DFT results

Ag2InS3 (Cc)
functional: r²SCAN
mean net atomic charge of Ag from Bader analysis: 0.48 e
mean net atomic charge of In from Bader analysis: 1.33 e
mean net atomic charge of S from Bader analysis: -0.76 e

Ba1 Mn1 S4 Y1 (P-1)
functional: r²SCAN
mean net atomic charge of Ba from Bader analysis: 1.52 e
mean net atomic charge of Y from Bader analysis: 2.04 e
mean net atomic charge of Mn from Bader analysis: 1.18 e
mean net atomic charge of S from Bader analysis: -1.18 e